Computed values

interstitial Ru in amorphous AlN, total charge +4, EF halfway between the band edges, sample mean over cells with the metal at each cell's lowest-energy site by DD-PBE0 on r²SCAN geometries (remark: not checked against measurements; a learned potential made the glass) → E_sol (ref. free Ru atom) 0.75 eV
interstitial Mg in amorphous InGaZnO4, total charge +2, EF halfway between the band edges, sample mean over cells with the metal at each cell's lowest-energy site by r²SCAN+rVV10 on r²SCAN geometries (remark: not checked against measurements; a learned potential made the glass) → solution energy relative to bulk Mg -5.39 eV, E_sol (ref. free Mg atom) -7.21 eV
NiSi (Pnma), interstitial S, most stable site, S takes a site of Ni and pushes that atom out, S next to 2 Ni and 4 Si, host Ni displaced off the lattice sites, S taken from H2S with release of H2 by PBEsol on rescaled r²SCAN geometries (remark: not checked against measurements) → energy of solution ΔE_sol (ZPE not included) 3.44 eV, E_sol incl. r2SCAN ZPE 3.36 eV
an extra W atom in amorphous W50Si20N30, relaxed from the largest voids, mean over sites by PBEsol on r²SCAN geometries (remark: not checked against measurements; a learned potential made the glass; the glass settled further at some sites) → solution energy relative to bulk W 0.29 eV
nickel (Fm-3m), interstitial H atom, ferromagnetic, most stable site, H taken from H2 gas by PBEsol on rescaled RPBE geometries → energy of solution ΔE_sol (ZPE not included) -0.11 eV, ZPE-corrected solution energy (ZPE from RPBE) -0.09 eV
molybdenum (Im-3m), interstitial He atom, He dissolved from He gas into its most stable position, adjacent to 4 Mo by r²SCAN+rVV10 on rescaled r²SCAN geometries (remark: not checked against measurements) → energy of solution ΔE_sol (ZPE not included) 5.39 eV, E_sol incl. r2SCAN ZPE 5.48 eV
titanium trialuminide (I4/mmm), Hf atom occupying a Ti lattice site, chemical potentials bounded by the elemental phases or spontaneous vacancy formation, competing compounds not considered by PBEsol on r²SCAN geometries (remark: not checked against measurements) → Hf impurity formation energy in the Ti-rich limit, referenced to bulk Hf 0.12 eV, Hf impurity formation energy in the Al-rich limit, referenced to bulk Hf -1.50 eV
Cu (Fm-3m), S trapped at a vacancy, S next to 12 Cu, including the vacancy's formation, S taken from S2 gas by RPBE on rescaled r²SCAN geometries (remark: not checked against measurements) → energy of solution ΔE_sol (ZPE not included) 0.36 eV, E_sol incl. r2SCAN ZPE 0.36 eV